Calculated properties

When Ti2W7Sn (space group P4/mmm, No. 123) is calculated with Meep, on r2SCAN, the wire-grid polarization extinction ratio (PER) at 248 nm is 36.9 dB and the transmittance of the wire-grid polarizer at 248 nm is 48 %.